Crystal & Symmetry & Case & measured & Functional & Remark & Result \\
\hline
CsCl-type AlPd & - & applied [110]–[001] shear of +1.12% & - & HSE & - & theoretical electronic band gap 0.00 eV \\
Hg4MnSe2Te3 & Imm2 & - & - & GGA-PBEsol & not the ground state & magnetization M 0.49 μB/atom \\
PdNi4 & I4/m & - & - & DFT-LDA & - & DOS within ~0.4 eV of E$_F$ 1.599 states/eV per atom; DOS spin polarization near E$_F$ -59.17 %; maximum local spin moment 0.650 Bohr magnetons \\
tetragonal Zr$_3$Ba$_4$O$_{10}$ & I4/mmm & - & - & rigid-ion Morse (force field) & - & compression modulus 142 GPa \\
cubic InAuScLi & F$\bar{4}$3m & - & - & DFT-LDA & - & cell volume per atom 17.0 Å³/atom \\
hexagonal Ga$_2$CuAuO$_4$ & P$\bar{6}$m2 & at 4 GPa & - & r²SCAN & - & cell volume per atom 11.2 Å³/atom \\
trigonal Hg$_4$Mg$_2$Se$_5$Te & P3m1 & - & - & GGA-PBEsol & without LO-TO splitting & highest-frequency Γ mode without LO–TO splitting 277 cm⁻¹ \\
rhombohedral CuGeSbTe & R3m & applied [0001]–[11$\bar{2}$0] shear of +2.4% & - & GGA-PBEsol & without LO-TO splitting & highest-frequency Γ mode without LO–TO splitting 232 cm⁻¹ \\
AlGaN2 & P3m1 & 3 + 3 superlattice & - & GGA-PBEsol & - & Tr(κ$_L$)/3 at 300 K 124.4 W/(m K); lattice thermal conductivity perpendicular to the c axis at 300 K 155.6 W/(m K); c-axis lattice thermal conductivity at 300 K 61.87 W/(m K); isotropic average of the lattice thermal conductivity tensor at 300 K in the absence of isotopic disorder 134.5 W/(m K) \\
rock salt barium selenide & - & - & density 5.02 g/cm³ (B1), a = 6.6 Å & r²SCAN & - & calculated density 4.890 g/cm^3; average nearest-neighbour interatomic distance 3.324 Å; unit-cell edge length a 6.648 Å; average bond length from Ba to its 6 closest atoms 3.324 Å \\
tetragonal TlCs$_4$Cl$_5$ & I4 & -2.4% uniaxial strain parallel to [100] & - & GGA-PBEsol & - & lowest zone-center optical phonon frequency (negative if imaginary) 32.95 cm⁻¹; average ε$_∞$ 2.802; static refractive index n(0) averaged over directions 1.674 \\
monoclinic SnMgP$_2$O$_8$ & C2/m & ε$_{biax}$ = -1% in the (100) plane & - & DD-RSH-CAM & - & theoretical lowest direct bandgap 7.526 eV \\
tetragonal InPt$_2$Sc & P4/mmm & - & - & PBEsol+SOC & doubtful & mean Fermi velocity ⟨v$_F$⟩ 5.424 10⁵ m/s \\
rhombohedral ZnHg$_2$Cd$_2$Se$_5$ & R3m & - & - & HSEsol & - & electron effective mass 0.05 m₀ \\
Ti3Ag & Pm-3n & -1% biaxial strain in the (001) plane & - & r²SCAN & without LO-TO splitting & highest-frequency Γ mode without LO–TO splitting 305 cm⁻¹ \\
AgAl5 & C2/m & - & - & r²SCAN & - & mean distance d$_{avg}$ of the 12 nearest atoms from the Ag site 2.844 Å \\